1. C3H in P63/mcm: r2SCAN TD-DFT reflectivity R at λ = 58.4 nm 29.6 %, TD-DFT reflectivity R at λ = 30.4 nm 2.86 %, TDDFT absorption depth at 58.4 nm 5.3 nm, TDDFT absorption depth at 30.4 nm 22.7 nm
2. fluorite-type NbH2: r2SCAN highest Γ-point phonon frequency without LO–TO splitting 1294 1/cm, min. optical phonon freq. 1059 1/cm, in-phase vibration frequency of H and its periodic replicas 1177 1/cm